Calculated properties

Task: estimate the HSE06 result for dysprosium-doped HfO₂ in the polar Pca2_1 phase, Dy on 6.25% of cation sites with compensating V_O on 1.56% of O sites (stress-free, one quasi-random Hf30Dy2O63 cell, single domain, axis 1 the long one and 3 along the polarization as counted from fluorite) (remark: not checked against measurements).
Answer: elastic constant C44 92 GPa, elastic constant C55 79 GPa and elastic constant C66 119 GPa

Task: estimate the r²SCAN result for P21/c Hf₀.₅Zr₀.₅O₂ (clamped to the polar phase's (111) plane at +2% biaxial strain, in its own lowest orientation, one quasi-random Hf16Zr16O64 cell) (remark: not checked against measurements).
Answer: mean static permittivity (at fixed strain) 20.1, static permittivity normal to the film (at fixed strain, with its long axis at about 55° to the film's normal, its twofold axis at about 55° to the film's normal and the normal within its obtuse angle) 20.9, mean optical permittivity 4.85, lowest principal static permittivity (at fixed strain) 16.6, middle principal static permittivity (at fixed strain) 21.4 and highest principal static permittivity (at fixed strain) 22.3

Task: estimate the r²SCAN result for Pb at the Σ5 (310)[001] symmetric tilt grain boundary in fcc Au (substituting on the most compressed Au site, one solute atom per 0.54 nm²) (remark: this method missed its lab check).
Answer: segregation energy from a substitutional site in bulk Au (negative if bound) -0.03 eV

Q: What does DD-PBE0 on HSE06 geometries give for a Ge-vacancy complex (Ge(Si)–V(Si)) in diamond cubic Si (charge +1, spin 1/2, about Cs symmetry, nucleus: Si with 3 Si at 2.34 to 2.37 Å and 1 Ge at 2.40 Å, 5.99 Å from the atom with the most spin) (remark: sensitive to the k-mesh; the isotropic part lacks core polarization)?
A: The isotropic ²⁹Si hyperfine coupling a is -13.3 MHz and the axial ²⁹Si hyperfine coupling b (A∥ = a + 2b) is -4.05 MHz.